Task: estimate the a collision-limit estimate on PBE0-D3(BJ) result for the gas-phase reaction [GaCl2Br]2 → 2 GaCl2Br (remark: not checked against measurements).
Answer: log10 of an upper bound on the high-pressure rate constant in s⁻¹ at 200 °C 8.7, log10 of an upper bound on the high-pressure rate constant in s⁻¹ at 300 °C 10.5 and log10 of an upper bound on the high-pressure rate constant in s⁻¹ at 400 °C 11.8

Task: estimate the LAK on r2SCAN geometries result for a Zn atom (bonded to 5 O; 2.75 Å from the defect) at interstitial H (charge -1; as a hydroxyl; nearest metals Ga at 2.4 Å, Zn at 2.6 Å, Zn at 2.8 Å, In at 2.9 Å and Ga at 3.0 Å) in non-crystalline In–Ga–Zn oxide with [In]:[Ga]:[Zn] = 4:2:3 (remark: such values missed their lab check; a learned potential made the glass; metals trap two of the electrons, and in HSE06 such forms are almost never as stable as charge +1).
Answer: ⁶⁷Zn quadrupolar coupling constant C_Q 15.1 MHz

Q: What does r2SCAN ΔSCF on r2SCAN+rVV10 geometries give for a surface Zn atom (bonded to 3 O, and to Cl of the adsorbate; 1.7 Å below the adsorbate-free surface's top heavy atom) beside reacted Si2Cl6 (split into Cl5Si2 (on O and Zn) and Cl (on Ga)) on bare amorphous InGaZnO4 (coverage 0.86 per nm²) (remark: its lab check passed, but had no case like this; one small patch, and a learned potential made the glass; other products may be lower)?
A: The binding energy offset of the zinc 2p3/2 photoemission peak from the substrate's own peak is 0.51 eV, the Zn 2p3/2 core-level shift excluding final-state screening, relative to the same line of the substrate is 0.47 eV and the final-state term of ΔE_B(Zn 2p3/2) relative to the substrate peak is 0.04 eV.

Task: estimate the r2SCAN+rVV10 result for the band of the C-H stretch of CH bonded to two C and Ru (5 modes per cell) at the reacting site after the step Si-H* + RuCp2 → Si-Ru(C5H5)* + CpH on H–Si(100)(2×1) with one Si–H bond per dimer atom (supercell cross-section 1.2 nm²) (remark: the product may have lower forms).
Answer: intensity-weighted centroid of the harmonic frequencies 3226 cm^-1, Morse-estimated fundamental ν_01 3100 cm^-1 and harmonic frequency with H replaced by D 2392 cm^-1

Q: What does LAK give for oxygen vacancy in W(110)/a-HfO2/W(110) stack (within the amorphous HfO2 layer, d = 5.8 Å from the electrode's outermost plane, interface 1, 4 Hf neighbours, 8.8×10¹³ cm^-2) (remark: one site in one model; not checked against measurements)?
A: The E_f(E_F,electrode) relative to molecular O2 is 5.88 eV, the energy change on transferring O from this site to an interstitial site within the gate metal (negative if favorable) is 6.55 eV and the relocation energy of oxygen from this site to the nearest interface (negative if favorable) is 1.59 eV.

Task: estimate the DD-PBE0 on HSE06 geometries result for an As_Hf center in monoclinic HfO2 (charge -2, spin 1/2, about C1 symmetry, nucleus: O with 1 As at 1.86 Å and 2 Hf at 2.02 to 2.16 Å, 1.86 Å from the atom with the most spin) (remark: this charge is never the stable one).
Answer: ¹⁷O isotropic hyperfine coupling constant -8.45 MHz, ¹⁷O anisotropic HFCC A_aniso (A∥ = A_iso + 2A_aniso) -8.63 MHz, nuclear quadrupole coupling constant of ¹⁷O -3.73 MHz and integrated spin magnetization in the atom's Voronoi volume 0.064 electrons

Task: estimate the DD-RSH-CAM result for Cd on C's site in 4H-SiC (space group P63mc) (on the 2b site with 4 Si neighbours at a mean 1.88 Å).
Answer: minimum Cd–Si interatomic distance in charge state +4 2.40 Å, displacement of Cd from the lattice site in charge state +4 0.14 Å, minimum Cd–Si interatomic distance in charge state +3 2.34 Å, displacement of Cd from the lattice site in charge state +3 0.15 Å, minimum Cd–Si interatomic distance in charge state +2 2.33 Å and displacement of Cd from the lattice site in charge state +2 0.12 Å

Task: estimate the r2SCAN + Boltzmann transport with a constant relaxation time result for Cu4 Mg1 Y1 (space group F-43m, no. 216) (r2SCAN-relaxed structure) (remark: this method missed its lab check on Hall coefficients for a constant mean free path).
Answer: ordinary low-field Hall coefficient R_H at 295 K (negative for electrons) -1.08 ×10⁻¹⁰ m³/C

Task: estimate the LAK + Boltzmann transport with a constant mean free path result for P4 Ru6 Sc1 (space group P-6m2, no. 187) (r2SCAN-relaxed structure) (remark: not checked against measurements).
Answer: transverse ordinary magnetoresistance Δρ/ρ_0 (three-axis mean, B × mean free path = 100 T·nm) 1.6 %, transverse ordinary magnetoresistance Δρ/ρ_0 (three-axis mean, B × mean free path = 1000 T·nm) 47 %, orbital LMR at B × MFP = 100 T nm (mean of three axes) 0.93 % and orbital LMR at B × MFP = 1000 T nm (mean of three axes) 25 %

Q: What does r2SCAN+rVV10 give for the reaction Si-Si + NH3 → Si-NH2 + H-Si of one molecule with one Si-Si bond in a-Si:H supercell of composition H12Si108 (hydrogen atomic fraction 10%) (lowest-lying among such bonds considered) (remark: this method missed its lab check on reaction energies; a learned potential made the glass; some cells of the glass have a lower form; the energy may include a settling of the glass)?
A: The reaction energy ΔE referenced to the isolated molecule and the bare glass, negative if favorable is -1.67 eV.

Q: What does r2SCAN+rVV10 give for coherently strained Ag on Mg(0001) (θ = 1 ML)?
A: The WF is 4.24 eV, the minimum interatomic distance between the first monolayer and substrate Mg is 2.80 Å, the absolute Hirshfeld spin moment per atom of the top layer is 0.00 μB and the d-band center (ε_d) of the topmost layer relative to E_F is -4.58 eV.

Q: What does ωB97M-V//PBE0-D3(BJ) give for the gas-phase reaction Ta(NtBu)(NMe2)3 + HF → Ta(NtBu)F(NMe2)2 + HNMe2 (remark: not checked against measurements; the reactants first form a complex; the barrier from the reactants' complex may be much higher)?
A: The one-step enthalpic barrier at 298 K, measured from the isolated reactants is -29.7 kJ/mol, the Gibbs free energy of activation at 298 K and 1 bar (one step, relative to separated reactants) is 13 kJ/mol, the Gibbs free energy of activation at 500 K and 1 bar (one step, relative to separated reactants) is 42 kJ/mol and the Gibbs free energy of activation at 700 K and 1 bar (one step, relative to separated reactants) is 72 kJ/mol.

Q: What does PBE0-D3(BJ) on r2SCAN+rVV10 geometries give for one H2O molecule in amorphous SiO2 (at one cell's lowest site, centred 2.75 Å from the nearest atom of the undisturbed glass, closest contact H to O 1.89 Å) (remark: not checked against measurements; a learned potential made the glass)?
A: The solution energy E_sol (gas-phase reference, negative = bound) is -0.37 eV.

Q: What does DFT-r2SCAN give for the Cu-N pair (Cu on Al's site and interstitial N) in Al (space group Fm-3m) (108-site supercell, 3.38 Å apart, sharing 2 host neighbours, N beside 4 Al) (remark: not checked against measurements; may not be converged with the k-mesh)?
A: The E_bind (> 0 attractive, < 0 repulsive) is 0.023 eV.

Q: What does HSE06 on r2SCAN geometries give for an O atom (bonded to 1 In and 3 Zn; 3.68 Å from the defect) at an O vacancy (charge +2; the missing O was bonded to 1 In, 1 Ga and 2 Zn; nearest metals Zn at 1.8 Å, In at 2.3 Å, Zn at 2.5 Å, Zn at 3.0 Å and Ga at 3.1 Å) in amorphous In-Ga-Zn oxide (In:Ga:Zn = 1:1:2) (remark: such values missed their lab check; a learned potential made the glass; includes a lasting rearrangement of the glass)?
A: The ¹⁷O QCC (C_Q) is 2.31 MHz.

Q: What does PBEsol on r2SCAN+rVV10 geometries give for an isolated ZrO2(111) slab of 5 cation planes built from the cubic P-43m phase (surface loading of 4 H2O for every 45 Å² of each face) (remark: not checked against measurements; the film left that phase as it relaxed, and what it became depends on the search; some molecules are loosely bound and turn easily; sensitive to the arrangement of H)?
A: The absolute electrostatic potential energy difference between the vacuum regions on either side of the slab is 0.45 eV.

Task: estimate the r2SCAN+rVV10 result for the reaction SiH2I2 → SiH2I* + I* at a full inhibitor layer of aniline (bound by aniline → C6H6N* + ½ H2; 4.5 per nm²), less one molecule per cell, on bare TiN(100) surface (simulation cell cross-section 1.78 nm²) (remark: an unconfirmed saddle).
Answer: transition-state Bader charge of the reacting Ti atom 1.87 e, transition-state Bader charge of the reacting Si atom 2.27 e and transition-state Bader charge of the reacting I atom -0.50 e

Q: What does DFT-HSE06 give for hydrogen interstitial near the heterointerface of an amorphous Al2O3 film on amorphous SiO2 (amorphous SiO2 layer, 3.6 Å away from interface 2, bonded to 1 oxygen when the charge is +1 and to 1 silicon when it is -1) (remark: one site in one model; this method missed its lab check)?
A: The one third of the trace of the 1H hyperfine tensor A, atom with the most spin, charge state 0 is 1456.5 MHz.

Task: estimate the PBE0-D3(BJ) result for the gas-phase reaction Zr(iPr)(OMe)3 → ZrH(OMe)3 + propene.
Answer: modulus of the imaginary harmonic frequency of the transition structure 382 cm^-1, internuclear distance of the partially broken C-H bond in the activated complex 1.759 Å, internuclear distance of the partially broken Zr-C bond in the activated complex 2.534 Å and forming Zr-H bond length in the transition state 1.915 Å

Task: estimate the LAK ΔSCF on r2SCAN geometries result for a Si atom (bonded to 4 O at 1.61 to 1.63 Å; 3.5 Å into the amorphous SiO2 from the electrode's outer plane) in a stack of a-HfO2/a-SiO2 between TiN(001) electrodes with 1.7 extra O atoms per nm² (remark: atoms' shifts narrowly missed their lab check; one small model of the interface; the shift's zero is unsure by a few tenths of an eV; the frozen core made Si's shifts 12% too large in test molecules).
Answer: E_B − ⟨E_B⟩ for Si 2p (average taken in amorphous SiO2, 3–5.5 Å from the metal) -0.52 eV

Task: estimate the DFT-HSE06 result for a C atom (bonded to 4 Si at 1.85 to 1.89 Å; 1.8 Å into the 3C-SiC from the interface) in a stack of SiO2 on 3C-SiC(001) (remark: one small model of the interface).
Answer: ground-state intrinsic atomic orbital charge q_IAO of C -1.12 e

Task: estimate the HSE06-D3(BJ)//r2SCAN+rVV10 result for the etch step (*N)2ZrF2 + HF(g) + H2O(g) → (*N)ZrF3 + *NH + H2O(g) (HF breaking the Zr-N back bond, with H2O as the proton's relay; once the site has reacted with 1 HF; Zr in place of the reacting Si atom; the site also has a dative bond to *NH; the site also has a dative bond to *NH2) on NH2/NH-terminated β-Si3N4(0001) (6.0 NH2/nm², 6.0 NH/nm²) (supercell cross-section 1.50 nm²) (remark: not checked against measurements).
Answer: total binding energy of the two coadsorbed reactants relative to the free molecules and surface (negative if bound) -1.16 eV

Task: estimate the PBEsol ΔSCF on r2SCAN+rVV10 geometries result for a surface O atom (bonded to 3 Al; accepting an H bond from O; 2.9 Å below the adsorbate-free surface's top heavy atom) beside intact adsorbed SiH3Cl on a-Al2O3 (7.2 OH/nm²) (coverage 0.90 × 10¹⁴ cm⁻²) (remark: its lab check passed, but had no case like this; one small patch, and a learned potential made the glass; the surface is metastable, as it has a lower form; a bond of the surface opens).
Answer: oxygen 1s ionisation energy referred to the adsorbate-free surface's vacuum level after calibration against a single measured line 536.10 eV and binding energy offset of the oxygen 1s photoemission peak from the substrate's own peak 0.06 eV

Q: What does LDA on r2SCAN geometries give for the antiphase boundary on (110) in ZnSe (space group F-43m) (after sliding sideways from the ideal structure, with 2×10²⁰ free holes per cm³) (remark: not checked against measurements)?
A: The planar fault energy is 1760 mJ/m².

Task: estimate the r2SCAN with semicore states result for a Ga atom (bonded to 4 O at 1.82 to 1.87 Å) (the lower in coupling of 2 such) in amorphous oxide of Ga and Zn in the atomic ratio 2:1 (undefected host, quenched structure no. 1) (remark: such values missed their lab check; a learned potential made the glass).
Answer: ⁷¹Ga QCC (C_Q) 15.8 MHz

Q: What does harmonic transition-state theory on r2SCAN+rVV10//rev-vdW-DF2 give for Hf(NH)Cl3* dissociation into HfCl3* and NH* on the Hf/N-terminated HfN(100) surface (remark: the same calculation in rev-vdW-DF2 missed its lab check on barriers; the program warned about an electronic state; only an estimate, as no saddle converged)?
A: The log10 of the reverse rate constant in s⁻¹ at 300 °C, per site at unit coverages is 8.7.

Task: estimate the RPBE result for Cl substitution for Ti at the (101) TB of C54 TiSi2 (1 solute atom per 0.80 nm², axes chosen with a < b < c) (remark: not checked against measurements; a lower, rearranged form isn't counted).
Answer: Rice-Wang strengthening energy per solute atom (positive = strengthening, negative = embrittling), solute in its most stable site on either fracture surface -5.15 eV

Task: estimate the TASK result for a Si dangling bond (backed by two Si and one O) near the interface of HfO2/nitrided SiO2 on Si(001) (0.4 Å into the Si from interface 4, the lower (001) face of Si against SiO2) (remark: one site in one model; one charge is only metastable; the same calculation in HSE06 failed its lab check).
Answer: +1/0 trap level above the silicon valence band edge -0.15 eV

Task: estimate the PBEsol ΔSCF on r2SCAN+rVV10 geometries result for an N atom (in C2H6N; bonded to 2 C, and to 2 Ru of the surface) of the adsorbed product of the step Hf(NMe2)4 → Hf(NMe2)3* + NMe2* on (0001) face of ruthenium with 25% of its hcp hollows filled by oxygen in a 2×2 superstructure (coverage 0.99 × 10¹⁴ cm⁻²) (remark: its lab check passed, but had no case like this; the product may have lower forms).
Answer: N 1s core-level binding energy (CLBE, Fermi-level reference, aligned to one measured peak) 398.82 eV

Task: estimate the r2SCAN+rVV10 result for one Ta atom on free-standing pristine monolayer 1T-PtS2 (where it lands) (remark: this method missed its lab check).
Answer: distance of the atom from the monolayer mid-plane 0.36 Å

Q: What does HSE06 on r2SCAN geometries give for an O atom (bonded to 1 In and 3 Zn; 2.74 Å from the defect) at an O vacancy holding two H (charge 0; as two H on metals; the missing O was bonded to 1 In and 2 Zn; nearest metals Zn at 2.2 Å, In at 2.2 Å, Zn at 2.4 Å, In at 2.9 Å and Zn at 3.2 Å) in non-crystalline In–Ga–Zn oxide with [In]:[Ga]:[Zn] = 2:1:3 (remark: such values missed their lab check; a learned potential made the glass)?
A: The ¹⁷O QCC (C_Q) is -1.26 MHz.

Q: What does one-shot HSE06 on r2SCAN+rVV10 orbitals and geometries give for a freestanding Hf0.5Zr0.5O2 membrane with (011) faces and 8 cation layers, derived from the polar oIII polymorph (Pca2_1) (c-axis polarization, alternating hafnium and zirconium planes, uptake of 1 H2O per face, negative face gaining 1 H⁺ from the positive face, both per 37 Å² cell) (remark: not checked against measurements; sensitive to the arrangement of H; the k-mesh can miss a band edge)?
A: The ionization potential (IP) on the positive-polarization side is 7.78 eV, the IE of the P⁻ face is 7.52 eV, the electron affinity (positive polarization face) is 2.34 eV, the electron affinity E_vac − E_C on the side with negative bound polarization charge is 2.08 eV and the calculated VBM–CBM gap (counting any surface states) is 5.44 eV.